Simulation summary

PBE+D3(BJ) gives a two-dimensional (2D) nanosheet of ordered W0.5Mo0.5S1.5Se0.5 (Cm, no. 8) (1 layer) a hole mass (harmonic mean over directions) of 0.528 m_e.

PBEsol gives Al2As3GaIn3P3 (Cm, no. 8) a hole mass (harmonic mean over directions) of 0.155 m_e, a shear modulus (Hill average) of 35.62 GPa, a Young's modulus (Hill average) of 91.14 GPa, a Poisson's ratio (Hill average) of 0.279 and a Vickers hardness (empirical estimate) of 5.379 GPa.